According to DFT (PBEsol), a (11-20)-oriented RbGdO<sub>2</sub> surface (R-3m, No. 166) (d<sub>slab</sub> = 5.3 Å) has a net moment of 1.75 μB/atom.
According to HISS, an ultrathin sheet of CdI2-type vanadium dibromide (P-3m1, No. 164) (thickness 1 layer) (remark: not the ground state) has a net moment of 1.00 μB/atom.
At the HSE06 hybrid DFT level, a (10-10)-oriented AuCrTe<sub>2</sub> surface (R-3m, No. 166) (d<sub>slab</sub> = 3.4 Å) shows a net moment of 0.79 μB/atom.
At the HSE06 hybrid DFT level, the (11-20) surface of RuCo2Ni (R3m) (3.8 Å film) (remark: doubtful: the run may have ended in a false, metastable or unconverged electronic or spin state) shows a net moment of 1.67 μB/atom.
According to DFT (PBEsol), a thin film exposing the (001) face of RaCrS<sub>2</sub> (film thickness ~9 Å, plane indexed on the ordered lattice) has a net moment of 0.99 μB/atom.
According to r2SCAN meta-GGA, CuAgSn<sub>2</sub>Zn<sub>2</sub>Mn<sub>2</sub>Se<sub>8</sub> (C2, No. 5) has a net moment of 0.53 μB/atom.
According to HISS, CsMnBr3 (P63/mmc) (remark: not the ground state) has a net moment of 1.00 μB/atom.
At the DFT (PBEsol) level, a (100)-oriented MnNi<sub>2</sub>Zn surface (I4/mmm, No. 139) (d<sub>slab</sub> = 7.5 Å) shows a net moment of 1.08 μB/atom.
According to DFT (PBEsol), a (010)-oriented MnFe<sub>7</sub> surface (Cmmm, No. 65) (d<sub>slab</sub> = 3.9 Å) (remark: doubtful) has a net moment of 2.14 μB/atom.
At the DFT (PBEsol) level, a (10-11)-oriented surface of YMn6Ge6 (#191) (slab thickness = 11.6 Å) shows a net moment of 0.94 μB/atom.
According to AM05, the (11-20) surface of BaOsF6 (R-3) (7.5 Å film) has a net moment of 0.25 μB/atom.
According to r2SCAN+SOC, Re<sub>8</sub>CrFeSi<sub>6</sub> (I-42m, No. 121) has a net moment of 0.18 μB/atom.
At the HSE06 hybrid DFT level, BaCrS<sub>2</sub> (P4/nmm, No. 129) shows a net moment of 1.00 μB/atom.
At the r2SCAN meta-GGA level, MnPtSe3S (Pm) shows a net moment of 0.50 μB/atom.
At the DFT (PBEsol) level, the (11-20) surface of U2PN2 (P-3m1) (3.7 Å film) shows a net moment of 0.60 μB/atom.
According to DFT (PBEsol), Fe<sub>2</sub>Ni<sub>3</sub>Cu (P4/mmm, No. 123) has a net moment of 1.10 μB/atom.